Calculated properties

* Cs1 Pr1 S2 (No. 166), holes: HSE peak relaxation-time-normalized power factor at 300 K 17 ×10¹⁰ W/(m K² s), peak relaxation-time-normalized power factor at 600 K 44 ×10¹⁰ W/(m K² s), peak relaxation-time-normalized power factor at 900 K 65 ×10¹⁰ W/(m K² s)
* Ba1 O3 Sn2 (No. 74), electrons: r2SCAN + SOC (remark: The undoped crystal's own electrons and holes change the coefficient by 10 μV/K or more up to 10¹⁸ per cm³ at 900 K, and the second set's often at heavier doping and lower temperature too. Those values hang on the gap, and on giving electrons and holes the same relaxation time. r2SCAN usually makes a gap too narrow. HSE06 gives these bands a gap of 1.28 eV) peak relaxation-time-normalized power factor at 300 K 7.6 ×10¹⁰ W/(m K² s), peak relaxation-time-normalized power factor at 600 K 19 ×10¹⁰ W/(m K² s), peak relaxation-time-normalized power factor at 900 K 32 ×10¹⁰ W/(m K² s)
* α-hexacelsian (BaAl2Si2O8), holes: r2SCAN + SOC (remark: The holes are so heavy that they may hop rather than move in bands, which the calculation assumes) peak relaxation-time-normalized power factor at 300 K 13 ×10¹⁰ W/(m K² s), peak relaxation-time-normalized power factor at 600 K 14 ×10¹⁰ W/(m K² s), peak relaxation-time-normalized power factor at 900 K 15 ×10¹⁰ W/(m K² s)
* F7 Hf1 Y1 (No. 4), holes: r2SCAN + SOC (remark: The holes are so heavy that they may hop rather than move in bands, which the calculation assumes) peak relaxation-time-normalized power factor at 300 K 3.3 ×10¹⁰ W/(m K² s), peak relaxation-time-normalized power factor at 600 K 3.1 ×10¹⁰ W/(m K² s), peak relaxation-time-normalized power factor at 900 K 3.5 ×10¹⁰ W/(m K² s)
* Ba1 Pt1 S2 (No. 63), electrons: r2SCAN + SOC (remark: The undoped crystal's own electrons and holes change the coefficient by 10 μV/K or more up to 10¹⁸ per cm³ at 300 K, up to 10²⁰ at 600 K and up to 10²⁰ at 900 K, and the second set's often at heavier doping and lower temperature too. Those values hang on the gap, and on giving electrons and holes the same relaxation time. r2SCAN usually makes a gap too narrow. HSE06 gives these bands a gap of 0.92 eV) peak relaxation-time-normalized power factor at 300 K 24 ×10¹⁰ W/(m K² s), peak relaxation-time-normalized power factor at 600 K 51 ×10¹⁰ W/(m K² s), peak relaxation-time-normalized power factor at 900 K 66 ×10¹⁰ W/(m K² s)
* B1 Ga3 N4 (No. 8), electrons: r2SCAN + SOC peak relaxation-time-normalized power factor at 300 K 2.1 ×10¹⁰ W/(m K² s), peak relaxation-time-normalized power factor at 600 K 5.8 ×10¹⁰ W/(m K² s), peak relaxation-time-normalized power factor at 900 K 10 ×10¹⁰ W/(m K² s)
* Ca2 Ni3 O8 (No. 12), holes: r2SCAN+U + SOC (remark: The undoped crystal's own electrons and holes change the coefficient by 10 μV/K or more up to 10¹⁹ per cm³ at 900 K, and the second set's often at heavier doping and lower temperature too. Those values hang on the gap, and on giving electrons and holes the same relaxation time. HSE06 gives these bands a gap of 2.47 eV) peak relaxation-time-normalized power factor at 300 K 11 ×10¹⁰ W/(m K² s), peak relaxation-time-normalized power factor at 600 K 17 ×10¹⁰ W/(m K² s), peak relaxation-time-normalized power factor at 900 K 19 ×10¹⁰ W/(m K² s)
* Ga1 In1 O4 Zn1 (No. 160), electrons: HSE06 + SOC peak relaxation-time-normalized power factor at 300 K 2.1 ×10¹⁰ W/(m K² s), peak relaxation-time-normalized power factor at 600 K 5.7 ×10¹⁰ W/(m K² s), peak relaxation-time-normalized power factor at 900 K 10 ×10¹⁰ W/(m K² s)
* C6H4Cu2N4S2 (No. 14), electrons: r2SCAN + SOC (remark: The undoped crystal's own electrons and holes change the coefficient by 10 μV/K or more up to 10¹⁹ per cm³ at 900 K, and the second set's often at heavier doping and lower temperature too. Those values, of which some even have their sign reversed, hang on the gap, and on giving electrons and holes the same relaxation time. r2SCAN usually makes a gap too narrow. HSE06 gives these bands a gap of 2.05 eV; The electrons are so heavy that they may hop rather than move in bands, which the calculation assumes) peak relaxation-time-normalized power factor at 300 K 9.5 ×10¹⁰ W/(m K² s), peak relaxation-time-normalized power factor at 600 K 9.8 ×10¹⁰ W/(m K² s), peak relaxation-time-normalized power factor at 900 K 8.2 ×10¹⁰ W/(m K² s)
* Ga7Te10 (R32), holes: HSE peak relaxation-time-normalized power factor at 300 K 6.6 ×10¹⁰ W/(m K² s), peak relaxation-time-normalized power factor at 600 K 6.2 ×10¹⁰ W/(m K² s), peak relaxation-time-normalized power factor at 900 K 6.3 ×10¹⁰ W/(m K² s)
* SrGa2SiO6 (C2/c), electrons: r2SCAN + SOC peak relaxation-time-normalized power factor at 300 K 2.7 ×10¹⁰ W/(m K² s), peak relaxation-time-normalized power factor at 600 K 7.6 ×10¹⁰ W/(m K² s), peak relaxation-time-normalized power factor at 900 K 14 ×10¹⁰ W/(m K² s)
* CuHg2BS4 (I-4), electrons: r2SCAN + SOC (remark: The undoped crystal's own electrons and holes change the coefficient by 10 μV/K or more up to 10¹⁸ per cm³ at 600 K and up to 10¹⁹ at 900 K, and the second set's often at heavier doping and lower temperature too. Those values hang on the gap, and on giving electrons and holes the same relaxation time. r2SCAN usually makes a gap too narrow. HSE06 gives these bands a gap of 1.27 eV) peak relaxation-time-normalized power factor at 300 K 6.6 ×10¹⁰ W/(m K² s), peak relaxation-time-normalized power factor at 600 K 18 ×10¹⁰ W/(m K² s), peak relaxation-time-normalized power factor at 900 K 31 ×10¹⁰ W/(m K² s)
* tetragonal BaTiO3 (No. 99), holes: HSE06 + SOC peak relaxation-time-normalized power factor at 300 K 14 ×10¹⁰ W/(m K² s), peak relaxation-time-normalized power factor at 600 K 28 ×10¹⁰ W/(m K² s), peak relaxation-time-normalized power factor at 900 K 47 ×10¹⁰ W/(m K² s)
* α-HgI2 (P42/nmc), electrons: HSE06 + SOC maximum power factor per unit relaxation time (PF/τ) for Seebeck magnitudes ≥ 100 μV/K at 600 K 4.9 ×10¹⁰ W/(m K² s), maximum power factor per unit relaxation time (PF/τ) for Seebeck magnitudes ≥ 100 μV/K at 900 K 9.4 ×10¹⁰ W/(m K² s)
* As1 Ga1 In1 P1 (No. 160), electrons: HSE06 + SOC maximum power factor per unit relaxation time (PF/τ) for Seebeck magnitudes ≥ 100 μV/K at 300 K 1.1 ×10¹⁰ W/(m K² s), maximum power factor per unit relaxation time (PF/τ) for Seebeck magnitudes ≥ 100 μV/K at 600 K 3.3 ×10¹⁰ W/(m K² s), maximum power factor per unit relaxation time (PF/τ) for Seebeck magnitudes ≥ 100 μV/K at 900 K 11 ×10¹⁰ W/(m K² s)
* Ag1 Cu2 S4 Ta1 (No. 111), electrons: r2SCAN + SOC peak relaxation-time-normalized power factor at 300 K 12 ×10¹⁰ W/(m K² s), peak relaxation-time-normalized power factor at 600 K 24 ×10¹⁰ W/(m K² s), peak relaxation-time-normalized power factor at 900 K 29 ×10¹⁰ W/(m K² s)